crystal, symmetry, experiment, theory, enthalpy of formation [eV per atom]
CsBrCl₂, "R3̄m, rhombohedral", -, DFT (PBE), -1.12
LiCu₂PS₄, "Pc, monoclinic", -, DFT (r2SCAN), -0.60
Ti₃TaNb₄, "Im3̄m, cubic", -, DFT (PBE), 0.06
Ba₂IBrF₂, "P4mm, tetragonal", -, DFT (r2SCAN), -3.31
RbSnIO₆, "P6₃22, hexagonal", -, r²SCAN+rVV10, -1.20
PbSiO₃, "Pbcm, orthorhombic", "PbSiO3 (alamosite, P2/c): formation enthalpy = -273.83 kcal/mol", r²SCAN+rVV10, -2.32
Mg₂TeI₂, "Ibam, orthorhombic", -, DFT (r2SCAN), -1.08
Bi₄GeTe₇, "P3̄m1, trigonal", formation enthalpy = -191 kJ/mol, r²SCAN+rVV10, -0.23
K₂P₂S₆, "Immm, orthorhombic", -, r²SCAN+rVV10, -0.80
KMoF4, P4/mmm, -, r²SCAN+U, -2.83
OsVF₆, "P1̄, triclinic", -, r²SCAN+U, -2.34
Ba8Mn2O9, P-4m2, -, DFT (r2SCAN), -2.49